Computed values

| formula | space group | functional | ΔE$_{f}$ [eV atom⁻¹] |
|---|---|---|---|
| SnBaP$_{2}$ | I$\bar{4}$2d | r2SCAN+rVV10 | -0.71 |
| C18H12Cl4 | P21/c | r2SCAN+rVV10 | -0.02 |